DFT results

We ran r²SCAN+rVV10 on a Ge atom (bonded to 4 O) of gaseous tetramethoxygermane (Ge(OMe)4) (isolated, in vacuum) and found that its internuclear distance of the germanium-oxygen bond is 1.75 angstrom.